[LAK ΔSCF on r2SCAN geometries] amorphous InZnO_x (In/Zn = 2/1), Zn atom (neighbours O at 1.91, 1.94, 1.99 and 2.12 Å; nearest metal Zn at 3.03 Å), quenched sample no. 1, free of defects (remark: not checked against measurements; a learned potential made the glass): Zn 2p XPS binding energy shift vs. the mean over Zn atoms in the defect-free film = -0.09 eV
[r2SCAN+rVV10] substrate-free Hf0.5Zr0.5O2 film 6 cation layers thick, cut parallel to the (100) plane of the non-polar Pbcn crystal, indices based on a 4.9 × 5.7 × 5.2 Å unit cell, layered Hf/Zr ordering, bare surfaces (remark: not checked against measurements; the k-mesh can miss a band edge): average ionization potential of the two surfaces = 7.59 eV, mean of the top- and bottom-surface EAs = 3.02 eV, calculated band-gap energy (counting any surface states) = 4.57 eV
[HSE06 (partly with r2SCAN force constants) + T-matrix] 4H-silicon carbide, substitutional Ga on the C site (Ga_C), 4H phase, h site of the C sublattice, +2 charge state, spin moment 3 μB (remark: not checked against measurements; the defect's scattering is probably a little low; a weak resonance can come from the cell's size; leaves out scattering by the defect's spin or reorientation; from a small supercell, whose images affect the defect strongly): phonon-scattering resonance frequency f_res = 4.1 THz
[ωB97M-V//r2SCAN+rVV10] amorphous SiO2 with 4.1×10¹⁴ OH/cm², reaction O-H* + Ru(chd)(CO)3 → O-Ru(CO)3(chd·H)* (Ru(chd)(CO)3 = tricarbonyl(1,3-cyclohexadiene)ruthenium) at a full inhibitor layer of bis(dimethylamino)dimethylsilane (bound by SiMe2(NMe2)2 + H* → SiC4H12N* + C2H7N; 2.1 per nm²), surface cell area 1.45 nm² (remark: not checked against measurements; from a constrained structure, not a true saddle; one patch of a glass that a learned potential made; the slab has a lower form): energy of the transition state with respect to the separated reactants = 3.70 eV, energy barrier with respect to the adsorbed state = 4.51 eV, ΔE‡ shift of the TS level by the inhibitor (inhibited − uninhibited, best site on each) = 3.80 eV
[optB88-vdW//rev-vdW-DF2] elementary step cyclo[CH(SiH)CHCHCHCH]* → cyclo[CH(Si)CHCHCHCH]* + H* on the Co/Si-terminated CoSi2(110) surface (remark: not checked against measurements): ΔE of reaction with adsorbates at infinite separation = 0.05 eV
[r2SCAN ΔSCF on r2SCAN+rVV10 geometries] β-Si3N4(0001) with 6.0 NH2 and 6.0 NH per nm², surface N atom (bonded to 2 H and Si, and to Si of the adsorbate; donating an H bond to N; level with the adsorbate-free surface's top heavy atom) beside intact adsorbed SiH2, coverage 0.67 per nm² (remark: its lab check passed, but had no case like this): N 1s XPS peak position on a binding-energy scale zeroed at the adsorbate-free surface's vacuum level and calibrated with one measured line = 403.05 eV, N 1s binding energy shift relative to the substrate peak = 2.63 eV, initial-state term of ΔEB(N 1s) relative to the substrate line = 1.99 eV, final-state relaxation term in BE(N 1s) − BE(substrate N 1s) = 0.64 eV
[r2SCAN+rVV10] hydroxylated wz-ZnO(0001) with 5.6 bridging OH per nm², reaction O-ZnEt* + OH → O-Zn(OH)* + Et (ligand's substitution by a radical; following O-H* + ZnEt2 → O-ZnEt* + C2H6; the grafted Zn is bonded to one O and one OH of the surface), 1.08 nm² supercell (remark: not checked against measurements; the polar slab has an unscreened field): overall reaction energy, from separated reactants to separated products = -1.75 eV
[DFT-r2SCAN] InGaZnO4 with an amorphous structure, O atom (bonded to 2 In and 1 Ga at 1.91 to 2.07 Å), quenched sample no. 5, free of defects (remark: such values missed their lab check; a learned potential made the glass): ¹⁷O quadrupolar coupling constant C_Q = 6.13 MHz, η (EFG) = 0.29
[r2SCAN+rVV10] amorphous SiBCN with 8 at.% H (Si28B24N54C8H10 model), reaction Si-C + H2O → Si-OH + H-C of one molecule with one Si-C bond, single typical site prior to adsorption: bond length 1.9 Å, Si to be attacked with 2 N and 2 C neighbors, departing C with 2 B and 2 Si neighbors at 95°, 115° and 130° to the bond (remark: the glass is a bond-switching model): Bader atomic charge Q of the attacked silicon centre = 2.88 e, Bader charge on the leaving C atom = -2.61 e
[harmonic transition-state theory on optB88-vdW//rev-vdW-DF2] surface reaction MoO2Cl2_ads + H_ads → MoO2Cl_ads + HCl_ads on Si-terminated tetragonal MoSi2(112) (remark: the same calculation in rev-vdW-DF2 missed its lab check on barriers; a lower path, on which other bonds change too, may exist; only an estimate, as no saddle converged): log10(kf/s⁻¹) at 200 °C, per site at unit coverages = -10.5, log10(kf/s⁻¹) at 300 °C, per site at unit coverages = -6.3, log10(kf/s⁻¹) at 400 °C, per site at unit coverages = -3.3
[LAK on r2SCAN geometries] amorphous Ga-Zn oxide (Ga:Zn = 1:5), Ga atom (neighbours O at 1.80, 1.83 and 1.84 Å; nearest metal Zn at 2.88 Å; 1.89 Å from the defect) at an O vacancy (charge +1; the missing O was bonded to 2 Ga and 1 Zn; nearest metals Ga at 1.6 Å, Ga at 1.9 Å, Zn at 2.2 Å, Zn at 3.0 Å and Zn at 3.4 Å) (remark: not checked against measurements; a learned potential made the glass; the structure isn't a minimum in HSE06; the isotropic part lacks core polarization; this form is never the stable one in HSE06): isotropic average Tr(A)/3 of the ⁶⁹Ga hyperfine tensor = 236 MHz, ⁶⁹Ga hyperfine tensor eigenvalue closest to zero = 201 MHz, gallium-69 principal hyperfine parameter A of intermediate magnitude = 205 MHz, largest-magnitude principal component of the gallium-69 hyperfine interaction = 303 MHz
[optB88-vdW//r2SCAN+rVV10] bare W(110), reaction HfCp(NMe2)3 → C11H22HfN3* + H* (by C-H scission; HfCp(NMe2)3 = (cyclopentadienyl)tris(dimethylamido)hafnium) at a full inhibitor layer of aniline (bound by aniline → C6H6N* + ½ H2; 2.0 per nm²), 1.48 nm² cell (remark: not checked against measurements): energy of the transition state with respect to the separated reactants = -0.43 eV, ΔE‡ shift of the TS level by the inhibitor (inhibited − uninhibited, best site on each) = 2.09 eV, reaction energy from the separated reactants to the adsorbed products = -1.12 eV